Simulation summary

Crystal & Case & Method & Remark & Energy required for desorption of the etch product [eV] \\
\hline
β-ZrF$_{4}$(100) carrying one extra ZrF$_{4}$ formula unit & reaction Zr(NMe3)2* + 4 F* → ZrF4(NMe3)2(g) at the added Zr atom (originally bonded to 6 F), in-plane supercell area: 1.54 nm2 & r²SCAN+rVV10 & not checked against measurements & 2.57 \\
(10-14) FeCl$_{2}$ & reaction Fe(CO)2* + 2 Cl* → Fe vacancy + FeCl2(CO)2(g) at a top Fe atom (originally bonded to 5 Cl), in-plane supercell area: 1.50 nm2 & r²SCAN+rVV10 & not checked against measurements; includes a rearrangement of the surface; the vacancy's form may be peculiar to r2SCAN+rVV10 & 1.29 \\
fluorinated α-Al2O3(0001), with 10.2 F per nm² & reaction Al(CH3COO)3* → Al vacancy + Al(CH3COO)3(g) at a top Al atom (originally bonded to 3 F and 3 O), in a rebuilt form of the surface, 1.37 nm² cell & ωB97M-V//r²SCAN+rVV10 & not checked against measurements; the surface has many rebuilt forms, and lower ones may exist & 6.15 \\
5-fold site on the ScF$_{3}$(100) surface & reaction ScI2* + F* → Sc vacancy + ScFI2(g) at a top Sc atom (originally bonded to 5 F), in-plane supercell area: 1.62 nm2 & rev-vdW-DF2//r²SCAN+rVV10 & not checked against measurements; a state may be metastable; includes a rearrangement of the surface; the vacancy's form may be peculiar to r2SCAN+rVV10 & 5.11 \\
HfF$_{4}$(100) plus one HfF$_{4}$ unit & reaction HfBr4* → HfBr4(g) at the added Hf atom (originally bonded to 6 F), in-plane supercell area: 1.52 nm2 & RPBE//r²SCAN+rVV10 & not checked against measurements; a state may be metastable & -0.36 \\
m-ZrO$_{2}$(-111) fluorinated to 18.0 F per nm² & reaction Zr(hfac)3* + F* → Zr vacancy + ZrF(hfac)3(g) at a top Zr atom (originally bonded to 6 F; already out on the surface, 6.4 Å from its lattice site), rebuilt surface, 1.33 nm² simulation cell & rev-vdW-DF2//r²SCAN+rVV10 & not checked against measurements; crowded by its periodic images; the surface has many rebuilt forms, and lower ones may exist; the surface is metastable, as it has a lower form & 2.36 \\
anatase TiO$_{2}$(101) after fluorination to 10.3 F nm⁻² & reaction Ti(NMe2)* + 3 F* → Ti vacancy + TiF3(NMe2)(g) at a top Ti atom (originally bonded to 4 O and 2 F), in-plane supercell area: 1.16 nm2 & rev-vdW-DF2//r²SCAN+rVV10 & not checked against measurements & 3.31 \\
(10-10) LaCl$_{3}$ & reaction La(NMe2)* + 2 Cl* → La vacancy + LaCl2(NMe2)(g) at a top La atom (originally bonded to 8 Cl), in-plane supercell area: 1.96 nm2 & r²SCAN+rVV10 & not checked against measurements & 4.73 \\
(110) CuCl & reaction Cu(HCOO)* → Cu vacancy + Cu(HCOO)(g) at a top Cu atom (originally bonded to 3 Cl), in-plane supercell area: 1.60 nm2 & HSE06-D3(BJ)//r²SCAN+rVV10 & not checked against measurements; the whole slab distorted, so it may not be the real surface & 2.64 \\
NiCl$_{2}$(10-14) plus one NiCl$_{2}$ unit & reaction NiBr2* → NiBr2(g) at the added Ni atom (originally bonded to 4 Cl), in-plane supercell area: 1.44 nm2 & ωB97M-V//r²SCAN+rVV10 & not checked against measurements & 1.49 \\
Ni(111) with a single adatom & reaction Ni(PF3)3* → Ni(PF3)3(g) at the added Ni atom (originally bonded to 3 Ni), in-plane supercell area: 1.30 nm2 & rev-vdW-DF2//r²SCAN+rVV10 & not checked against measurements; a state may be metastable & 2.29 \\
5-fold site on the GaF$_{3}$(01-12) surface & reaction Ga(dmae)3* → Ga vacancy + Ga(dmae)3(g) (dmae = 2-dimethylaminoethoxide) at a top Ga atom (originally bonded to 5 F), in-plane supercell area: 2.01 nm2 & r²SCAN+rVV10 & not checked against measurements; a state may be metastable & 6.65 \\
CoCl$_{2}$(10-14) plus one CoCl$_{2}$ unit & reaction Co(NMe3)2* + 2 Cl* → CoCl2(NMe3)2(g) at the added Co atom (originally bonded to 4 Cl), in-plane supercell area: 1.49 nm2 & ωB97M-V//r²SCAN+rVV10 & not checked against measurements & 1.51 \\
ZnF2(110) & reaction Zn(NMe3)* + 2 F* → Zn vacancy + ZnF2(NMe3)(g) at a top Zn atom (originally bonded to 5 F), 1.65 nm² cell & ωB97M-V//r²SCAN+rVV10 & not checked against measurements & 4.47 \\
chlorinated monoclinic HfO2(-111), with 9.2 Cl per nm² & reaction Hf(NH2)4* → Hf vacancy + Hf(NH2)4(g) at a top Hf atom (originally bonded to 4 O and 3 Cl), 1.31 nm² cell & r²SCAN+rVV10 & not checked against measurements; includes the strain of a crowded layer; may include a rearrangement of the surface & 4.63 \\
fluorinated bixbyite In2O3(111), with 3.4 F per nm² & reaction In(dmae)* + 2 F* → In vacancy + InF2(dmae)(g) (dmae = 2-dimethylaminoethoxide) at a top In atom (originally bonded to 3 O and 3 F), 1.78 nm² cell & r²SCAN+rVV10 & not checked against measurements & 6.46 \\
FeF3(01-12) at its fivefold site & reaction Fe(acac)3* → Fe vacancy + Fe(acac)3(g) at a top Fe atom (originally bonded to 5 F), 1.33 nm² cell & RPBE//r²SCAN+rVV10 & not checked against measurements; a state may be metastable; another spin state is close in energy; crowded by its periodic images & -2.49 \\
SnF4(001) & reaction Sn(NH2)4* → Sn vacancy + Sn(NH2)4(g) at a top Sn atom (originally bonded to 6 F), 1.65 nm² cell & ωB97M-V//r²SCAN+rVV10 & not checked against measurements; a state may be metastable & 6.06 \\
F-terminated β-Ga$_{2}$O$_{3}$(010) (11.6 F/nm²) & reaction Ga(tfac)3* → Ga vacancy + Ga(tfac)3(g) (tfac = trifluoroacetylacetonate) at a top Ga atom (originally bonded to 3 F and 2 O), in-plane supercell area: 1.37 nm2 & rev-vdW-DF2//r²SCAN+rVV10 & not checked against measurements; a state may be metastable; crowded by its periodic images; the surface is metastable, as it has a lower form & 2.67 \\
(010) YF$_{3}$ & reaction Y(CO)* + 3 F* → Y vacancy + YF3(CO)(g) at a top Y atom (originally bonded to 8 F), in-plane supercell area: 1.66 nm2 & RPBE//r²SCAN+rVV10 & not checked against measurements & 3.14 \\